We ran DFT-r2SCAN on the point defect H(i) in bixbyite Y2O3 (charge state -1, C3 symmetry) and found that its ⟨d(H–Y)⟩ over 4 Y neighbors of the defect H is 2.307 Å and its total spin magnetic moment is 0 μ_B.